Calculated properties

r²SCAN predicts that an In atom (bonded to 5 O; to 6 O without the defect; 2.33 Å from the defect) at an O vacancy holding two H (charge +2; as one H on metal and a hydroxyl; the missing O was bonded to 2 In and 1 Ga; nearest metals Ga at 1.7 Å, In at 2.0 Å, In at 2.3 Å, In at 3.6 Å and Zn at 4.6 Å) in amorphous InGaZnO4 of low density (4.75 g/cm³) (remark: not checked against measurements; a learned potential made the glass; without the cell's charged background, about 0.2 eV higher per unit of positive charge; with the core hole its sign may differ) has an In 1s XPS binding energy shift (initial-state approximation) referenced to the mean of all In sites in the defect-free film of 0.52 eV and an initial-state contribution to the In 1s binding energy shift, referenced to the same atom with no defect present of 0.64 eV.